CrTiCN [No. 160], -1% biaxial strain in the (0001) plane; DFT-PBEsol (remark: doubtful); maximum site-projected spin moment: 1.234 Bohr magnetons
MgCr2Se4 [No. 227]; DFT-PBE; maximum site-projected spin moment: 2.814 Bohr magnetons
VFeBr6, 2D sheet; DFT-PBEsol; maximum site-projected spin moment: 3.607 Bohr magnetons
BaEu2Zr2Te7 [Cccm]; PBE+U; maximum site-projected spin moment: 6.750 Bohr magnetons